First-principles data

Al2TiN3 in Cmmm (in the unit cell of Sc2TiN3) was studied in DFT-PBEsol, where its calculated band gap equals 0.00 eV.
Within hybrid DFT (HSE06), ReMo3O12 in Im-3m is found to have a calculated band gap of 0.00 eV.